Compound & Symmetry & System & Theory & Result \\
\hline
Rb$_{2}$LiBi & Cmcm, no. 63 & - & PBEsol & bulk modulus 13 GPa \\
Cd$_{4}$SSe$_{3}$ & Pm, no. 6 & (001) plane strained biaxially by +0.8% & LDA & volume 26.7 Å³ per atom \\